Simulation summary

- SrZn4Al (space group Cmmm), compare: mixture: GGA-PBE band gap in PBE 0.00 eV